{"formula": "Co7Cu3", "sg": "P3m1, No. 156", "xc": "PET-OMat-S (machine-learned potential)", "enthalpy of formation [eV atom⁻¹]": 0.08}
{"formula": "BaFe2P2I2", "sg": "Immm", "case": "spins ferromagnetic", "xc": "r2SCAN", "remark": "doubtful: it includes the strain energy of another functional's geometry", "enthalpy of formation [eV atom⁻¹]": -0.39}
{"formula": "SnHfS2Se2", "sg": "P2/m, No. 10", "xc": "PBE+D3(BJ)", "enthalpy of formation [eV atom⁻¹]": -0.90}
{"formula": "ScZrGa2", "sg": "Pmmm, No. 47", "xc": "MACE-MPA-0 (machine-learned potential)", "enthalpy of formation [eV atom⁻¹]": -0.56}
{"formula": "Li2AgSb", "sg": "Fm-3m, No. 225", "xc": "PET-MAD-S 1.6 (machine-learned potential)", "enthalpy of formation [eV atom⁻¹]": -0.44}
{"formula": "tetragonal perovskite SRO", "sg": "I4/mcm, No. 140", "xc": "PBEsol", "remark": "doubtful: it includes the strain energy of another functional's geometry", "enthalpy of formation [eV atom⁻¹]": -2.01}
{"formula": "Pb2MgSeTe2", "sg": "I4mm, No. 107", "xc": "LDA", "remark": "doubtful: it includes the strain energy of another functional's geometry", "enthalpy of formation [eV atom⁻¹]": -0.54}
{"formula": "HgZn5S6", "sg": "P3m1, No. 156", "xc": "PBE+D3", "enthalpy of formation [eV atom⁻¹]": -0.79}